Calculated properties

formula  method  remark  result
Tm (0001) [P6₃/mmc]/PtCoO₂ (0001) [R3̄m] interface, fit 4  r2SCAN+rVV10  -  work of separation 6.47 J m⁻²; smallest cross-interface atomic separation 2.44 Å; Φ(film) − Φ(substrate) -2.05 eV
VIr₃ (111) [Pm3̄m]/BaAgSb (0001) [P6₃/mmc] interface  r2SCAN+rVV10  this method failed a lab check: work of separation  work of separation 0.989 J m⁻²
Fm-3m SrCl2(111) on Cmcm Sr3Sn2O7(100)  r2SCAN+rVV10  -  work of separation 0.420 J m⁻²; smallest cross-interface atomic separation 2.43 Å; interface dipole barrier 1.04 eV
Cu₂ZnSiTe₄ (001) [I4̄2m]/InP (100) [F4̄3m] interface  r2SCAN+rVV10  -  work of separation 1.40 J m⁻²; smallest cross-interface atomic separation 2.24 Å; interface dipole barrier -0.599 eV
Fm-3m Ag(111) on Fd-3m MgRh2O4(111), fit 3  r2SCAN+rVV10  this method failed a lab check: work of separation  work of separation 1.67 J m⁻²
Fd-3m ZnAl2O4(100) on Pa-3 PtP2(100)  r2SCAN+rVV10  -  work of separation 2.51 J m⁻²; smallest cross-interface atomic separation 1.62 Å; interface dipole barrier 0.263 eV
Ta₆S (001) [C2/c]/Ru (0001) [P6₃/mmc] interface  r2SCAN+rVV10  -  work of separation 5.84 J m⁻²; smallest cross-interface atomic separation 2.49 Å; Φ(film) − Φ(substrate) -1.41 eV
InGaN₂ (010) [Pmc2₁] [wurtzite (10-10)]/MgSiN₂ (010) [Pna2₁] interface  r2SCAN+rVV10  -  work of separation 2.15 J m⁻²; smallest cross-interface atomic separation 1.81 Å; interface dipole barrier 0.297 eV
NbN (100) [Fm3̄m]/Al (100) [Fm3̄m] interface  r2SCAN+rVV10  -  work of separation 1.55 J m⁻²; smallest cross-interface atomic separation 1.97 Å; Φ(film) − Φ(substrate) -1.30 eV
KF (100) [Fm3̄m]/Si (100) [Fd3̄m] interface, fit 3  r2SCAN+rVV10  -  work of separation 0.437 J m⁻²; smallest cross-interface atomic separation 1.71 Å; interface dipole barrier -2.35 eV
Ta (110) in contact with Ti-terminated Ti₂SnC (0001)  r2SCAN+rVV10  -  work of separation 4.66 J m⁻²; Wad (capped at 2γ_metal) 4.66 J m⁻²; Young's contact angle 51.0 °; interlayer distance at the interface 2.46 Å
I4/mcm Zr2Si(001) on Fm-3m Cu(100), fit 3  r2SCAN+rVV10  -  work of separation 3.41 J m⁻²; smallest cross-interface atomic separation 2.62 Å; Φ(film) − Φ(substrate) -0.359 eV